Calculated properties

Crystal & Functional & Interfacial energy [J m-2] \\
\hline
YNi5 on an AlGaN2(0001) substrate & DFT-r2SCAN & 1.24 \\
Au3In on an AlGaN2(10-10) substrate & DFT-r2SCAN & 1.39 \\
PdH on an AlGaN2(000-1) substrate & DFT-r2SCAN & 0.78 \\
RuO2 on a diamond(100) substrate & DFT-r2SCAN & 2.50 \\
PtSi on Si(110), with segregated In & DFT-r2SCAN & 0.72 \\
Ni2B on an AlGaAs2(110) substrate & DFT-r2SCAN & 1.19 \\
Hf2Pd on a N-terminated diamond(110) substrate & DFT-r2SCAN & 3.64 \\
AuCu on InGaP2(110) & DFT-r2SCAN & 0.71 \\